Q: What does r²SCAN give for Ba3SnRuO7 [I4mm]?
A: The C11 is 237 GPa, the C12 is 67.2 GPa, the C13 is 82.9 GPa, the C33 is 214 GPa, the C44 is 53.7 GPa and the C66 is 76.0 GPa.

Task: estimate the r²SCAN result for PrPtGa [Pnma, No. 62].
Answer: free-carrier plasma energy without interband screening 3.52 eV, minimum unscreened plasma energy over polarizations 2.92 eV, lowest plasmon frequency 13.88 eV, quasi-static Q_LSPR (−ε1/ε2) at 633 nm 0.24, solar-weighted absorptance of an optically thick sample 39 % and T_lum (film thickness 10 nm) 33 %

Q: What does r²SCAN give for Ni4Zn9 [I-43m]?
A: The first-neighbor distance r(Ni–Zn) is 2.47 Å.

Q: What does r²SCAN give for Nb₂O₅ [P2₁2₁2₁, No. 19]?
A: The enthalpy of formation is -2.8 eV atom⁻¹.
As measured, Nb2O5 (phase not stated) has a formation enthalpy of -463.2 kcal/mol (298 K).

Q: What does r²SCAN give for Co2Rh5Pt5 [C2/m]?
A: The principal component of the electric field gradient at the cobalt site is 4.51 ×10²¹ V/m², the electric field gradient asymmetry η at the cobalt nucleus is 0.27, the Co NQCC (absolute value) is 45.8 MHz and the highest Co NQR frequency is 9.75 MHz.

Q: What does r²SCAN give for SrSnSiS₄ [P2₁/m, No. 11]?
A: The first-neighbor distance r(Si–S) is 2.08 Å, the first-neighbor distance r(Sn–S) is 2.82 Å and the first-neighbor distance r(Sr–S) is 2.94 Å.

Task: estimate the r²SCAN+rVV10 result for K₂AgSbCl₆ [P1̄, No. 2].
Answer: electron DOS mass mde 0.91 m_e, effective conduction band density of states (300 K) 2.2e+19 cm^-3, energy offset of the second conduction band from the first 1.19 eV, hole effective mass 0.52 m_e, hole DOS mass mdh 0.69 m_e and effective density of states at the valence band edge at 300 K 1.4e+19 cm^-3

Q: What does r²SCAN give for Sr₃Pd₂Sn₇ [Cmmm, No. 65]?
A: The bulk modulus K is 56 GPa.